Simulation summary

| formula | space group | system | theory | remark | result |
|---|---|---|---|---|---|
| ferroelectric orthorhombic HfO2 | - | yttrium incorporated on the hafnium sublattice, net spin 1 μB at charge 0 and 0 μB at charge -1 | DD-r2SCAN + one-dimensional multiphonon theory with HSE06 coupling | the same atoms are lower as another defect; from an extrapolated curve; near or past the s-wave limit, so it only shows fast capture; such values missed their lab check badly, and real capture can be far faster | direct multiphonon-emission cross section for valence-band hole capture at 300 K, q = -1 5e-13 cm² |
| CuAu-I ordered InGaAs2 | P-4m2, #115 | indium on the arsenic site, net spin 1 μB at charge +1 and 0 μB at charge 0 | HSE06 + one-dimensional multiphonon theory | such values missed their lab check badly, and real capture can be far faster | direct multiphonon-emission cross section for valence-band hole capture at 300 K, q = 0 2.6e-14 cm²; direct multiphonon-emission cross section for valence-band hole capture at 150 K, q = 0 5.1e-14 cm²; direct multiphonon-emission cross section for valence-band hole capture at 450 K, q = 0 1.8e-14 cm²; C_p (300 K, direct multiphonon capture, defect charge q = 0 before capture) 4.6e-07 cm³/s; apparent activation energy E_σ for hole capture at charge 0, from the cross-section near 300 K -0.03 eV |
| 4H-SiC | P63mc, #186 | nitrogen at an interstitial site, net spin 0 μB at charge +1 and 1 μB at charge 0 | HISS + one-dimensional multiphonon theory with HSE06 coupling | from an extrapolated curve; other routes probably dominate; such values missed their lab check badly, and real capture can be far faster | σ_n(T = 300 K) for direct multiphonon capture of an electron at a defect of charge +1 3.8e-24 cm² |
| β-Si3N4 | - | yttrium incorporated on the silicon sublattice, net spin 2 μB at charge +1 and 1 μB at charge 0 | HSE06 + one-dimensional multiphonon theory | it has rearranged away from the named sites; such values missed their lab check badly, and real capture can be far faster | direct multiphonon-emission cross section for valence-band hole capture at 300 K, q = 0 3e-16 cm²; direct multiphonon-emission cross section for valence-band hole capture at 150 K, q = 0 3.9e-16 cm²; direct multiphonon-emission cross section for valence-band hole capture at 450 K, q = 0 2.6e-16 cm²; C_p (300 K, direct multiphonon capture, defect charge q = 0 before capture) 3.4e-09 cm³/s; apparent activation energy E_σ for hole capture at charge 0, from the cross-section near 300 K -0.01 eV |
| wurtzite GaN | P63mc | Ga on N's site, net spin 2 μB at charge +2 and 3 μB at charge +1 | r2SCAN + one-dimensional multiphonon theory with HSE06 coupling | the carrier changes its orbital on the way; from an extrapolated curve; such values missed their lab check badly, and real capture can be far faster | direct multiphonon-emission cross section for valence-band hole capture at 300 K, q = +1 1.5e-19 cm² |
| InGaZnO4 | P2/m, #10 | missing oxygen atom adjacent to nitrogen incorporated on the oxygen sublattice, with its cations ordered, on the O site with 2 Ga + 2 Zn neighbours at a mean 1.99 Å and the O site with 2 Ga + 2 Zn neighbours at a mean 2.03 Å, net spin 1 μB at charge 0 and 0 μB at charge -1 | r2SCAN + one-dimensional multiphonon theory with HSE06 coupling | one charge is never the lowest (negative U); one charge would lose its carrier to a band; such values missed their lab check badly, and real capture can be far faster | σ_n(T = 300 K) for direct multiphonon capture of an electron at a defect of charge 0 9.8e-18 cm² |
| diamond cubic Si | Fd-3m | Co on Si's site, net spin 1 μB at charge 0 and 2 μB at charge -1 | HISS + one-dimensional multiphonon theory with HSE06 coupling | may be a broken-symmetry spin state; from an extrapolated curve; other routes probably dominate; such values missed their lab check badly, and real capture can be far faster | σ_n(T = 300 K) for direct multiphonon capture of an electron at a defect of charge 0 1e-24 cm²; direct multiphonon-emission cross section for valence-band hole capture at 300 K, q = -1 1.9e-22 cm² |
| HfZrO4 | Pc, #7 | gallium incorporated on the hafnium sublattice, net spin 2 μB at charge +1 and 1 μB at charge 0, in a metastable form at charge 0 | DD-r2SCAN + one-dimensional multiphonon theory with HSE06 coupling | the same atoms are lower as another defect; the host also self-traps holes; from an extrapolated curve; such values missed their lab check badly, and real capture can be far faster | direct multiphonon-emission cross section for valence-band hole capture at 300 K, q = 0 5e-15 cm² |
| Ge | - | bismuth-vacancy complex, net spin 1 μB at charge -2 and 0 μB at charge -3 | HSE06 + one-dimensional multiphonon theory | depends on the cell's size; other routes probably dominate; such values missed their lab check badly, and real capture can be far faster | σ_n(T = 300 K) for direct multiphonon capture of an electron at a defect of charge -2 5.4e-18 cm²; σ_n(T = 150 K) for direct multiphonon capture of an electron at a defect of charge -2 3.1e-19 cm²; σ_n(T = 450 K) for direct multiphonon capture of an electron at a defect of charge -2 1.6e-17 cm²; electron capture coefficient C_n at 300 K by direct multiphonon capture, initial charge state -2 1.4e-10 cm³/s; thermal activation energy of σ_n near 300 K, electron capture at q = -2 0.08 eV |
| monoclinic Ga2O3 | - | nickel incorporated on the gallium sublattice, on the Ga site with 6 O neighbours at a mean 2.00 Å, net spin 0 μB at charge +1 and 1 μB at charge 0 | HSE06 + one-dimensional multiphonon theory | the host also self-traps holes; such values missed their lab check badly, and real capture can be far faster | direct multiphonon-emission cross section for valence-band hole capture at 300 K, q = 0 1.3e-15 cm²; direct multiphonon-emission cross section for valence-band hole capture at 150 K, q = 0 2e-15 cm²; direct multiphonon-emission cross section for valence-band hole capture at 450 K, q = 0 9.3e-16 cm²; C_p (300 K, direct multiphonon capture, defect charge q = 0 before capture) 7.7e-09 cm³/s; apparent activation energy E_σ for hole capture at charge 0, from the cross-section near 300 K -0.02 eV |
| wurtzite AlN | P63mc | vacancy of Al, net spin 2 μB at charge +1 and 3 μB at charge 0 | HSE06 + one-dimensional multiphonon theory | may be a broken-symmetry spin state; such values missed their lab check badly, and real capture can be far faster | direct multiphonon-emission cross section for valence-band hole capture at 300 K, q = 0 3.9e-16 cm²; direct multiphonon-emission cross section for valence-band hole capture at 150 K, q = 0 4.2e-16 cm²; direct multiphonon-emission cross section for valence-band hole capture at 450 K, q = 0 4.5e-16 cm²; C_p (300 K, direct multiphonon capture, defect charge q = 0 before capture) 3.6e-09 cm³/s; apparent activation energy E_σ for hole capture at charge 0, from the cross-section near 300 K 0.00 eV |